Computed values

r²SCAN gives RhIr2Zn5 in I4/mmm, tetragonal an average volume of rhodium atoms by Bader partitioning of 16.4 Å3, an average volume of iridium atoms by Bader partitioning of 18.6 Å3 and an average volume of zinc atoms by Bader partitioning of 10.8 Å3. r2SCAN+U predicts that CePu2O6 in P-3m1 has an average volume of cerium atoms by Bader partitioning of 14.9 Å3, an average volume of plutonium atoms by Bader partitioning of 15.2 Å3 and an average volume of oxygen atoms by Bader partitioning of 12.3 Å3. r2SCAN+rVV10 gives C14H14F3NO3 in P-1, triclinic an average volume of carbon atoms by Bader partitioning of 9.0 Å3, an average volume of hydrogen atoms by Bader partitioning of 5.7 Å3, an average volume of oxygen atoms by Bader partitioning of 16.8 Å3, an average volume of nitrogen atoms by Bader partitioning of 13.4 Å3 and an average volume of fluorine atoms by Bader partitioning of 14.7 Å3. r²SCAN predicts that K2TlNbO4 in Fmm2, orthorhombic has an average volume of potassium atoms by Bader partitioning of 21.6 Å3, an average volume of thallium atoms by Bader partitioning of 34.3 Å3, an average volume of niobium atoms by Bader partitioning of 12.2 Å3 and an average volume of oxygen atoms by Bader partitioning of 20.4 Å3.